First-principles data

| Crystal | Symmetry | Functional | Formation energy [eV per atom] |
|---|---|---|---|
| Mn4Ni4P7 | I4/mmm | DFT (PBE) | -0.22 |